At the r²SCAN level, Sc6PtSn2 (P-62m) shows an absorption cross section per particle volume (C<sub>abs</sub>/V) for a small sphere immersed in water, 400 to 700 nm of 17 μm²/μm³ and an absorption cross section per particle volume (C<sub>abs</sub>/V) for a small sphere immersed in water, 700 to 1350 nm of 6.9 μm²/μm³.